Computed values

Compound & Method & Remark & Log10 of the forward rate constant in s⁻¹ (200 °C, per site at unit coverages) & Log10 of the forward rate constant in s⁻¹ (300 °C, per site at unit coverages) & Log10 of the forward rate constant in s⁻¹ (400 °C, per site at unit coverages) & Log10 of the backward rate constant in s⁻¹ (300 °C, per site at unit coverages) \\
\hline
step in which adsorbed Al(CH3)2Cl and adsorbed NiCl2 react to give adsorbed Al(CH3)2Cl2 and adsorbed NiCl on Al-terminated NiAl(100) & harmonic transition-state theory on r2SCAN+rVV10//rev-vdW-DF2 & the same calculation in rev-vdW-DF2 missed its lab check on barriers; only an estimate, as no saddle converged; further bonds break past the saddle & 8.6 & 9.6 & 10.3 & 13.1 \\